DFT results

compound, case, functional, remark, result
SiCl2SiCl3(ads) on NiSi2(111) with Si termination, -, optB88-vdW//rev-vdW-DF2, the same calculation in rev-vdW-DF2 missed its lab check, "ΔE_f (vs. HCl(g), SiH4(g), H2(g)) -5.27 eV"
interstitial O in amorphous In-Zn oxide (In:Zn = 1:1), "at a site where it rests at charge 0 as a peroxide ion, with O bonded to In at 2.16 Å, In at 2.16 Å, and O bonded to Zn at 2.01 Å, In at 2.23 Å, Fermi level at the conduction band minimum, against ½O2", HSE06 (relaxed in HSE06), "a learned potential made the glass; not checked against measurements, and a related check on crystals missed; one site in one model", formation energy in charge state 0 0.66 eV; formation energy in charge state -1 0.69 eV; formation energy in charge state -2 -0.39 eV
CHCHCHC on Cu(111), -, optB88-vdW//rev-vdW-DF2, the same calculation in rev-vdW-DF2 missed its lab check, reaction energy of formation from gaseous CH4 and gaseous H2 6.33 eV
interstitial O near the interface of SiO2 on Si(001) under 1.5% biaxial compression, "6.0 Å into the amorphous SiO2 from interface 1, bonded to 2 Si at charge 0, bonded to 2 Si at charge -2, Fermi level at the VBM of Si, against O2 molecules", HISS, one site in one model; probably a metastable form; not checked against measurements, defect formation energy in charge state -1 1.97 eV
Cp adsorbed on Rh(111) precovered with 9.9 O per nm², 1.01 nm² cell, rev-vdW-DF2, this method missed its lab check on clean surfaces; the search may have missed a lower arrangement of the layer, reaction energy of formation from gaseous CH4 and gaseous H2 4.95 eV; ΔE_ads relative to the clean surface (positive = weaker adsorption) 1.35 eV
F on O's site in amorphous In-Ga oxide (In:Ga = 1:1), "at an O site originally bonded to Ga at 1.84 Å, Ga at 1.85 Å, In at 2.18 Å, Fermi level at the conduction band minimum, against ½F2 and ½O2", HSE06 (relaxed in HSE06), a learned potential made the glass; not checked against measurements; one site in one model, formation energy in charge state +1 -0.22 eV; formation energy in charge state -1 1.51 eV
adsorbed Ta(CH3O)3(NH3) species on the N-terminated (10-11) facet of ε-phase TaN, -, rev-vdW-DF2, this method missed its lab check, "formation energy (reference states: Ta(s), CH4(g), H2O(g), NH3(g), H2(g)) -2.82 eV"
CH2C on Pt(111), -, RPBE//rev-vdW-DF2, the same calculation in rev-vdW-DF2 missed its lab check, reaction energy of formation from gaseous CH4 and gaseous H2 2.38 eV
N on O's site in amorphous In-Zn oxide (In:Zn = 1:5), "at an O site originally bonded to Zn at 1.90 Å, Zn at 1.91 Å, Zn at 1.92 Å, In at 2.30 Å, Fermi level at the conduction band minimum, against ½N2 and ½O2", HISS, "a learned potential made the glass; not checked against measurements, and a related check on crystals missed; a single hole may be bound too weakly; one site in one model; may include the glass's own relaxation", formation energy in charge state 0 5.14 eV
nitrogen substituting for oxygen in amorphous indium gallium zinc oxide (In:Ga:Zn = 1:4:1), "at an O site originally bonded to Ga at 1.83 Å, Ga at 1.87 Å, Ga at 1.97 Å, Fermi level at the conduction band minimum, against ½N2 and ½O2", DD-PBE0, "a learned potential made the glass; not checked against measurements, and a related check on crystals missed; one site in one model", formation energy in charge state +1 6.70 eV; formation energy in charge state -1 3.11 eV
CNC(CH3)NC on Ru(10-15), -, RPBE//rev-vdW-DF2, the same calculation in rev-vdW-DF2 missed its lab check, "ΔE_f (vs. CH4(g), NH3(g), H2(g)) 6.20 eV"
SiH3SiHSiH3/t-MoSi2(112) (Si-terminated), -, optB88-vdW//rev-vdW-DF2, the same calculation in rev-vdW-DF2 missed its lab check, reaction energy of formation from gaseous SiH4 and gaseous H2 -1.12 eV
oxygen vacancy in amorphous In–Zn–O (In:Zn = 2:1), "mean over 7 sites with 3 In around the O site, Fermi level at the conduction band minimum, against ½O2", DFT-HSE06, "a learned potential made the glass; not checked against measurements; some of its traps are shallow in r2SCAN, and may ionise in a larger cell", formation energy in charge state 0 2.95 eV
CH2(ads) on RuAl(100) with Al termination, -, optB88-vdW//rev-vdW-DF2, the same calculation in rev-vdW-DF2 missed its lab check, reaction energy of formation from gaseous CH4 and gaseous H2 0.98 eV
CCCCC on Mo(321), -, optB88-vdW//rev-vdW-DF2, the same calculation in rev-vdW-DF2 missed its lab check, reaction energy of formation from gaseous CH4 and gaseous H2 5.63 eV
interstitial O in amorphous In-Ga oxide (In:Ga = 2:1), "at a site where it rests at charge 0 as a peroxide ion, with O bonded to In at 2.26 Å, In at 2.35 Å, and O bonded to Ga at 1.93 Å, In at 2.21 Å, In at 2.40 Å, Fermi level at the conduction band minimum, against ½O2", HISS, "a learned potential made the glass; not checked against measurements, and a related check on crystals missed; a single hole may be bound too weakly; one site in one model", formation energy in charge state -1 -0.38 eV
O vacancy near the interface of SiO2 on Si0.5Ge0.5(001) strained to Si, "2.1 Å into the amorphous SiO2 from interface 2, at a site bonded to 2 Si, Fermi level at the VBM of Si0.5Ge0.5, against O2 molecules", DFT-r2SCAN, one site in one model; the defect moves or rebonds away from this site; not checked against measurements, defect formation energy in charge state +2 8.85 eV; defect formation energy in charge state +1 7.85 eV
SiH on Co(0001), -, RPBE//rev-vdW-DF2, the same calculation in rev-vdW-DF2 missed its lab check, reaction energy of formation from gaseous SiH4 and gaseous H2 -0.52 eV
an interstitial O2 molecule in amorphous Ga-Zn oxide (Ga:Zn = 2:1), "at a site beside a void where it rests at charge 0 as a triplet O2 molecule, with O bonded to no metal, and O bonded to no metal, Fermi level at the conduction band minimum, against O2 gas", DFT-HSE06, "a learned potential made the glass; not checked against measurements, and a related check on crystals missed; without dispersion; one site in one model", formation energy in charge state 0 0.20 eV; formation energy in charge state -1 -0.65 eV; formation energy in charge state -2 -1.09 eV
interstitial F in amorphous In2O3, "at a site where it rests at charge -1 as a fluoride ion, with F bonded to In at 2.17 Å, In at 2.26 Å, In at 2.55 Å, Fermi level at the conduction band minimum, against ½F2", HSE06 (relaxed in HSE06), a learned potential made the glass; not checked against measurements; one site in one model, formation energy in charge state -1 -2.78 eV
N on O's site in amorphous In-Ga oxide (In:Ga = 3:1), "at an O site originally bonded to Ga at 1.95 Å, In at 2.14 Å, In at 2.26 Å, In at 2.45 Å, Fermi level at the conduction band minimum, against ½N2 and ½O2", HSE06 (relaxed in HSE06), "a learned potential made the glass; not checked against measurements, and a related check on crystals missed; one site in one model", formation energy in charge state +1 5.57 eV; formation energy in charge state 0 5.02 eV; formation energy in charge state -1 4.20 eV
N_O in low-density a-InGaZnO4 (5.53 g/cm³), "at an O site originally bonded to Zn at 2.07 Å, In at 2.09 Å, In at 2.15 Å, Zn at 2.17 Å, Fermi level at the conduction band minimum, against ½N2 and ½O2", DFT-r2SCAN, "a learned potential made the glass; not checked against measurements, and a related check on crystals missed; a single hole may be bound too weakly; one site in one model", formation energy in charge state 0 4.41 eV
vacant O site near the interface of SiO2 on 4H-SiC (0001) and (000-1), "1.7 Å into the amorphous SiO2 from interface 2, the C face, (000-1), of 4H-SiC against SiO2, at a site bonded to 2 Si, Fermi level at the VBM of 4H-SiC, against O2 molecules", DFT-HSE06, one site in one model; not checked against measurements, defect formation energy in charge state +2 4.24 eV; defect formation energy in charge state +1 5.06 eV; defect formation energy in charge state 0 5.86 eV; defect formation energy in charge state -1 8.34 eV; defect formation energy in charge state -2 11.73 eV
CH2NC adsorbed on Al/Ir-terminated IrAl(110), -, optB88-vdW//rev-vdW-DF2, the same calculation in rev-vdW-DF2 missed its lab check, "ΔE_f (vs. CH4(g), NH3(g), H2(g)) 3.05 eV"
an interstitial N2 molecule in amorphous Ga-Zn oxide (Ga:Zn = 1:5), "at a site beside a void where it rests at charge 0 as an N2 molecule, with N bonded to no metal, and N bonded to no metal, Fermi level at the conduction band minimum, against N2 gas", DD-PBE0, a learned potential made the glass; not checked against measurements; without dispersion; one site in one model, formation energy in charge state 0 1.39 eV
Ir(111) with adsorbed cyclo-C(CH3)(NCH3)N(CH3)SiH, -, optB88-vdW//rev-vdW-DF2, "the same calculation in rev-vdW-DF2 missed its lab check; a bond is so stretched that an adsorbate may be little more than its pieces; some starts fell apart, so it may be short-lived", "energy of formation from CH4(g), NH3(g), SiH4(g) and H2(g) 1.85 eV"
CHCHCHCHCH(ads) on RhAl(110) with Al/Rh termination, -, RPBE//rev-vdW-DF2, the same calculation in rev-vdW-DF2 missed its lab check, reaction energy of formation from gaseous CH4 and gaseous H2 7.70 eV
cyclo[C(CHCH2)CHCHCHCH] on the Ni termination of δ-Ni2Si(100) (cell axes b < a < c), -, optB88-vdW//rev-vdW-DF2, the same calculation in rev-vdW-DF2 missed its lab check, reaction energy of formation from gaseous CH4 and gaseous H2 6.05 eV
Al(CH2CHCH2)Cl(ads) on CoAl(110) with Al/Co termination, -, RPBE//rev-vdW-DF2, the same calculation in rev-vdW-DF2 missed its lab check, "formation energy relative to Al(s), CH4(g), HCl(g) and H2(g) 1.10 eV"
"CCN on Si-terminated RhSi(011) (MnP prototype, axes b < a < c)", -, rev-vdW-DF2, this method missed its lab check, "ΔE_f (vs. CH4(g), NH3(g), H2(g)) 4.72 eV"
chlorine interstitial (Cl_i) in a-In-Ga-Zn-O with In:Ga:Zn = 3:2:1, "at a site where it rests at charge -1 as a chloride ion, with Cl bonded to In at 2.66 Å, In at 2.75 Å, Fermi level at the conduction band minimum, against ½Cl2", DFT-r2SCAN, a learned potential made the glass; not checked against measurements; one site in one model; includes a lasting rearrangement of the glass, formation energy in charge state -1 -0.04 eV
interstitial F in amorphous In-Ga-Zn oxide (In:Ga:Zn = 3:1:2), "at a site where it rests at charge -1 as a fluoride ion, with F bonded to Zn at 2.01 Å, Zn at 2.17 Å, Fermi level at the conduction band minimum, against ½F2", DFT-r2SCAN, a learned potential made the glass; not checked against measurements; one site in one model, formation energy in charge state -1 -2.86 eV